Task: estimate the scalar-relativistic r2SCAN result for a pair of neutral Al and Pt atoms in vacuum (ΔE = E_pair − ΣE_atom, lowest electronic state identified) (remark: not checked against measurements).
Answer: interaction energy (0.25 Å apart) 9509.3 eV, interaction energy (0.3 Å apart) 6081.1 eV, interaction energy (0.35 Å apart) 4088.7 eV, interaction energy (0.4 Å apart) 2852.3 eV, interaction energy (0.45 Å apart) 2032.6 eV and interaction energy (0.5 Å apart) 1471.5 eV

Task: estimate the scalar-relativistic LDA result for a pair of neutral O and Au atoms in vacuum (ΔE = E_pair − ΣE_atom, lowest electronic state identified) (remark: not checked against measurements).
Answer: interaction energy (0.2 Å apart) 9857.9 eV, interaction energy (0.25 Å apart) 6095.0 eV, interaction energy (0.3 Å apart) 3942.2 eV, interaction energy (0.35 Å apart) 2637.6 eV, interaction energy (0.4 Å apart) 1833.1 eV and interaction energy (0.45 Å apart) 1313.3 eV

Q: What does scalar-relativistic PBE0 give for a pair of neutral Na and Cl atoms in vacuum (ΔE = E_pair − ΣE_atom, lowest electronic state identified) (remark: not checked against measurements)?
A: The interaction energy (0.4 Å apart) is 905.7 eV, the interaction energy (0.45 Å apart) is 693.7 eV, the interaction energy (0.5 Å apart) is 522.1 eV, the interaction energy (0.6 Å apart) is 291.8 eV, the interaction energy (0.7 Å apart) is 170.6 eV and the interaction energy (0.8 Å apart) is 105.1 eV.

Q: What does scalar-relativistic Hartree-Fock give for a pair of neutral W and Pt atoms in vacuum (ΔE = E_pair − ΣE_atom, lowest electronic state identified) (remark: not checked against measurements)?
A: The interaction energy (0.45 Å apart) is 7603.3 eV, the interaction energy (0.5 Å apart) is 5342.3 eV, the interaction energy (0.6 Å apart) is 2700.4 eV, the interaction energy (0.7 Å apart) is 1478.5 eV, the interaction energy (0.8 Å apart) is 845.8 eV and the interaction energy (0.9 Å apart) is 498.1 eV.

Q: What does scalar-relativistic ωB97M-V give for a pair of neutral Si and Ni atoms in vacuum (ΔE = E_pair − ΣE_atom, lowest electronic state identified) (remark: not checked against measurements)?
A: The interaction energy (0.2 Å apart) is 7484.6 eV, the interaction energy (0.25 Å apart) is 4747.1 eV, the interaction energy (0.3 Å apart) is 3096.9 eV, the interaction energy (0.35 Å apart) is 2097.7 eV, the interaction energy (0.4 Å apart) is 1462.4 eV and the interaction energy (0.45 Å apart) is 1046.8 eV.

Task: estimate the scalar-relativistic r2SCAN result for a pair of neutral Mg and Rb atoms in vacuum (ΔE = E_pair − ΣE_atom, lowest electronic state identified) (remark: not checked against measurements).
Answer: interaction energy (3 Å apart) 0.405 eV, interaction energy (3.25 Å apart) 0.097 eV and interaction energy (3.5 Å apart) -0.071 eV

Task: estimate the scalar-relativistic MP2 result for a pair of neutral C and Ne atoms in vacuum (ΔE = E_pair − ΣE_atom, lowest electronic state identified) (remark: not checked against measurements).
Answer: interaction energy (2.2 Å apart) 0.129 eV and interaction energy (2.4 Å apart) 0.048 eV

Q: What does scalar-relativistic PBE0 give for a pair of neutral La and Ir atoms in vacuum (ΔE = E_pair − ΣE_atom, lowest electronic state identified) (remark: not checked against measurements; lacks spin-orbit coupling, which matters here)?
A: The interaction energy (1.8 Å apart) is -1.917 eV and the interaction energy (2 Å apart) is -5.867 eV.